Simulation summary

* hexagonal lead fluoride (PbF2) in P63mc, No. 186: r²SCAN ε_∞ 3.32, frequency of the lowest Γ-point optical mode 43 cm-1, highest Γ-point phonon frequency including LO–TO splitting 346 cm-1, mean polar phonon frequency 106 cm-1 [observed: PbF2 (phase not stated): electronic permittivity = 3.08]
* hexagonal Cd1 O2 Sr1 in P63mc, No. 186: r²SCAN with independent particles and r²SCAN's gap electronic contribution to the relative permittivity at the independent-particle level 4.30, variation of the optical absorption onset with polarisation 0.11 eV
* Rb2Hg3Sn2F12 in C2/m: HSE calculated E_g^dir 3.46 eV
* La2PdSn4 in Amm2: r²SCAN phonon-limited resistivity at 300 K along the most conductive direction (r2SCAN) 36.07 μΩ cm
* tetragonal B2 Ba1 Rh2 in I4/mmm, No. 139: r²SCAN flat-surface solar absorptance 58 %, Q_LSP (−ε′/ε″) at 800 nm 0.00, optical reflectivity at a wavelength of 800 nm 39 %, visible light transmittance of a film 10 nm thick 39 %, absolute reflectance anisotropy between polarizations at 800 nm 10 points, ω_p,mid/ω_p,max (principal values) 1
* rhombohedral Ca1 Ge2 Te2 Y2 in R-3m, No. 166: r²SCAN+rVV10 cell volume per atom 26.6 Å³ per atom
* trigonal La1 Mg2 P2 in P-3m1, No. 164: GGA-PBE ρ 3.70 g/cc, energy relative to the most stable decomposition products -25 meV per atom, cohesive energy per atom 3.85 eV atom⁻¹, DOS at E_F 0.35 per eV per atom
* D022 titanium trialuminide in I4/mmm, No. 139: r²SCAN formation energy per atom -0.44 eV atom⁻¹ [observed: formation enthalpy = -146.4 kJ/mol (DO22, 298 K)]
* tetragonal Al1 Rb1 Te2 in I4/mcm, No. 140: r²SCAN+rVV10 magnetic moment 0.00 μ_B/atom
* hexagonal aluminum monoselenide (AlSe) in P63/mmc, No. 194: a calculation of effective masses (r²SCAN on HSE06's structure, without spin-orbit coupling) average effective mass of holes with the r²SCAN functional 1.08 m0, conduction-band density of states effective mass 1.60 m0, effective electron mass m_n* in the direction of lowest mass 0.52 m0, maximum directional electron effective mass 1.04 m0, splitting between the lowest and next conduction bands at the conduction band minimum 0.21 eV, hole DOS mass 4.42 m0
* monoclinic Hg2 O10 S3 in P2/c, No. 13: r²SCAN magnetic moment 0.00 μ_B/atom
* Hf2CuSb3 in P-4m2: r²SCAN electron-phonon resistivity at 300 K 44.1 μΩ cm
* NaLaSiO4 in Pnma: r²SCAN ρ 4.14 g/cc, energy relative to the most stable decomposition products 12 meV per atom, cohesive energy per atom 6.16 eV atom⁻¹
* LiSi2BO6 in P21: r²SCAN formation energy per atom -2.81 eV atom⁻¹
* rhombohedral Ca2 O6 Sb1 Sc1 in R3, No. 146: r²SCAN static ε_r 20.4
* monoclinic Ag1 Hg4 I1 Te4 in Cm, No. 8: HSE06 with spin-orbit coupling conduction-band-edge spin splitting calculated with HSE06 66 meV, Rashba parameter at the conduction band minimum (HSE06) 1.93 eV Å, proportion of conduction band edge spin polarization along one axis, HSE06 hybrid functional 82 %, overall single-axis fraction of the CBM spin texture (HSE06) 81 %, valley splitting energy at the top of the valence band with the HSE06 hybrid functional 0.000 meV, difference between the minimum direct gap and the fundamental gap (HSE06+SOC) 0.00 eV